Computed values

| compound | case | theory | remark | result |
|---|---|---|---|---|
| amorphous ternary oxide containing indium and gallium in a mole ratio of 3 to 1 | In atom (bonded to 5 O; to 6 O without the defect; 2.55 Å from the defect) at an O vacancy holding two H (charge 0; as two H on metals; the missing O was bonded to 2 In and 2 Ga; nearest metals Ga at 1.8 Å, In at 2.3 Å, Ga at 2.5 Å, In at 2.6 Å and Ga at 3.5 Å) | DFT-r2SCAN | such values missed their lab check, which had only other elements; a learned potential made the glass; the sign means little, as η is near 1 | ¹¹⁵In C_Q -218 MHz; ηQ 0.94 |
| amorphous ternary oxide containing indium and zinc in a mole ratio of 5 to 1 | In atom (bonded to 5 O; to 6 O without the defect; 2.56 Å from the defect) at an O vacancy (charge +2; the missing O was bonded to 4 In; nearest metals In at 2.4 Å, In at 2.4 Å, In at 2.6 Å, In at 2.7 Å and In at 3.6 Å) | LAK on r2SCAN geometries | such values missed their lab check, which had only other elements; a learned potential made the glass; the sign means little, as η is near 1 | ¹¹⁵In C_Q -206 MHz |
| amorphous phase of In-Ga-Zn-O with 2:1:1 cation stoichiometry | In atom (bonded to 4 O and 1 H; to 6 O without the defect; 1.82 Å from the defect) at an O vacancy with one H 3.4 Å away (charge -1; as H on metal; the missing O was bonded to 3 In and 1 Zn; the metals nearest to the vacant site are Ga at 1.6 Å, In at 1.7 Å, In at 2.4 Å, Zn at 3.0 Å and In at 3.6 Å) | DFT-r2SCAN | such values missed their lab check, which had only other elements; a learned potential made the glass; metals trap two of the electrons, and in HSE06 such forms are almost never as stable as charge +1 | ¹¹⁵In C_Q -140 MHz; ηQ 0.65 |
| amorphous ternary oxide containing indium and zinc in a mole ratio of 1 to 2 | In atom (bonded to 4 O at 2.05 to 2.23 Å), defect-free, quenched sample 5 | HSE06 on r2SCAN geometries | such values missed their lab check, which had only other elements; a learned potential made the glass | ¹¹⁵In C_Q 272 MHz |
| amorphous phase of In-Ga-Zn-O with 2:1:2 cation stoichiometry | In atom (bonded to 6 O; 2.61 Å from the defect) at interstitial H (charge -1; as a hydroxyl; nearest metals Zn at 2.6 Å, In at 2.6 Å, In at 2.9 Å, In at 2.9 Å and In at 3.0 Å) | DFT-r2SCAN | such values missed their lab check, which had only other elements; a learned potential made the glass; it may ionize in a larger cell; metals trap two of the electrons, and in HSE06 such forms are almost never as stable as charge +1 | ¹¹⁵In C_Q -91 MHz; ηQ 0.60 |
| amorphous In-Zn oxide (In:Zn = 2:1) | In atom (bonded to 5 O at 2.06 to 2.17 Å), defect-free, quenched sample 4 | DFT-r2SCAN | such values missed their lab check, which had only other elements; a learned potential made the glass | ¹¹⁵In C_Q -144 MHz; ηQ 0.22 |
| amorphous phase of In-Ga-Zn-O with 10:1:1 cation stoichiometry | In atom (with a share of the trapped electrons; neighbours O at 2.15, 2.21, 2.27, 2.36 and 2.36 Å; nearest metal In at 2.74 Å; 2.72 Å from the defect) at interstitial H (charge -1; as a hydroxyl; nearest metals Ga at 2.4 Å, In at 2.6 Å, In at 2.7 Å, In at 2.7 Å and In at 3.2 Å) | DFT-r2SCAN | such values missed their lab check, which had only other elements; a learned potential made the glass; metals trap two of the electrons, and in HSE06 such forms are almost never as stable as charge +1; includes a lasting rearrangement of the glass | ¹¹⁵In C_Q 181 MHz; ηQ 0.46 |
| amorphous phase of In-Ga-Zn-O with 5:1:6 cation stoichiometry | In atom (bonded to 6 O; to 5 O without the defect; 2.56 Å from the defect) at interstitial H (charge +1; as a hydroxyl; nearest metals In at 2.6 Å, In at 2.6 Å, Zn at 2.7 Å, Zn at 2.7 Å and In at 3.0 Å) | DFT-r2SCAN | such values missed their lab check, which had only other elements; a learned potential made the glass | ¹¹⁵In C_Q 302 MHz; ηQ 0.81 |
| amorphous In-Zn oxide (In:Zn = 1:1) | In atom (bonded to 5 O; 3.61 Å from the defect) at interstitial H (charge -1; as H on metal; nearest metals Zn at 1.6 Å, Zn at 1.6 Å, In at 2.9 Å, In at 2.9 Å and In at 3.2 Å) | LAK on r2SCAN geometries | such values missed their lab check, which had only other elements; a learned potential made the glass; usually not the lowest form at this charge; includes a lasting rearrangement of the glass | ¹¹⁵In C_Q 190 MHz |
| amorphous ternary oxide containing indium and zinc in a mole ratio of 1 to 3 | In atom (bonded to 5 O; 3.68 Å from the defect) at an O vacancy holding one H (charge +1; as H on metal; the missing O was bonded to 4 Zn; nearest metals Zn at 1.9 Å, Zn at 2.0 Å, Zn at 2.1 Å, Zn at 2.7 Å and Zn at 3.4 Å) | DFT-r2SCAN | such values missed their lab check, which had only other elements; a learned potential made the glass; the sign means little, as η is near 1 | ¹¹⁵In C_Q -212 MHz; ηQ 0.97 |
| amorphous phase of In-Ga-Zn-O with 3:2:1 cation stoichiometry | In atom (bonded to 6 O; 3.94 Å from the defect) at an O vacancy (charge +2; the missing O was bonded to 1 In and 2 Ga; nearest metals In at 2.2 Å, Ga at 2.4 Å, Ga at 3.2 Å, In at 3.7 Å and Ga at 3.8 Å) | DFT-r2SCAN | such values missed their lab check, which had only other elements; a learned potential made the glass | ¹¹⁵In C_Q -149 MHz; ηQ 0.80 |
| amorphous In-Ga-Zn oxide (In:Ga:Zn = 2:3:1) | In atom (bonded to 6 O at 2.13 to 2.42 Å), defect-free, quenched sample 5 | DFT-r2SCAN | such values missed their lab check, which had only other elements; a learned potential made the glass | ¹¹⁵In C_Q -102 MHz; ηQ 0.21 |